HgZn7S8 (Cm), neutral missing S atom (site 3 of 8), periodic cell with 32 atoms; r2SCANh; calculated widest gap near the Fermi level: 2.421 eV; calculated gap between filled and empty levels: 2.421 eV
Cd4SSe2Te (Pma2); HISS; calculated widest gap near the Fermi level: 1.633 eV; calculated gap between filled and empty levels: 1.633 eV
Zn4SSe3 (I-42m), Br at the Se position (site 2 of 2), 1 out of 12; DFT-HSE06; calculated widest gap near the Fermi level: 2.456 eV; calculated gap between filled and empty levels: 0.000 eV
cubic InAs (F-43m), P at the As position, 1 out of 16; DFT-HSE06; calculated widest gap near the Fermi level: 0.566 eV; calculated gap between filled and empty levels: 0.566 eV [lab value: undoped InAs (zinc blende, F-43m): band gap = 0.36 eV]